intermetallic LaAgAl (#189) / r²SCAN / imaginary part of the interband dielectric function at 3 eV 11 / imaginary part of the interband dielectric function at 5 eV 6.7
intermetallic FeCoRhIr (#47) / r²SCAN / plasma energy ħω_p 3.72 eV / RMS Fermi velocity 3.43 ×10⁵ m/s / ρ_0λ product 13.8 ×10⁻¹⁶ Ω m² / minimum plasma frequency 3.50 eV / largest intraband plasma frequency 3.96 eV / ρλ product along the best axis 11.7 ×10⁻¹⁶ Ω m²
Zr4AuC2Sb (P-6m2) / r²SCAN / Sb 5s orbital occupancy per atom 1.6 / antimony 5s band centre (filled states only, Fermi level at zero) -10.09 eV / Sb 5p orbital occupancy per atom 3.5 / antimony 5p band centre (filled states only, Fermi level at zero) -3.66 eV
C4H6N6O5 (P21) / r²SCAN+rVV10 shifted to the HSE06 gap / n at 589 nm along the indicatrix axis 22° from the crystallographic c axis 1.66 / n_b(589 nm) 1.84 / refractive index for 589 nm light polarised at an angle of 29° to the a-axis 1.95
NaNb2O4(AsO4) (#14) / r²SCAN / formation energy -2.40 eV per atom
Tl12PoS5 (#12) / r²SCAN+rVV10 / nearest-neighbour Tl–S distance 2.90 Å / nearest-neighbour Tl–Po distance 3.23 Å
intermetallic LaMg3Bi3 (#148) / r²SCAN+rVV10 / formation energy -0.60 eV per atom
K7O2IBr2 (#139) / r²SCAN+rVV10 / energy above the convex hull 2 meV/atom / cohesive energy 2.95 eV per atom / mass density 2.74 g/cc / formation enthalpy with spin-orbit coupling -1.561 eV per atom
LaNiAu2 (Cmcm) / r²SCAN / energy width ΔE of the hyperbolic window 0.00 eV / mean imaginary dielectric constant ε₂ due to interband transitions at wavelengths of 800 to 2500 nm 34
Fe6RhSi (P4/mmm) / r²SCAN / imaginary part of the interband dielectric function at 3 eV 14 / imaginary part of the interband dielectric function at 5 eV 7.0
intermetallic Sr7Al10 (#166) / r²SCAN / ε_1 at 633 nm -0.57 / ε_2 at 633 nm 21
actinium copper cobalt oxide (Ac3Cu2CoO9) (#164) / HSE06 / maximum magnitude of the atomic-sphere moment μ(Co) 1.70 Bohr magnetons / maximum magnitude of the atomic-sphere moment μ(Cu) 0.94 Bohr magnetons / maximum magnitude of the atomic-sphere moment μ(O) 0.15 Bohr magnetons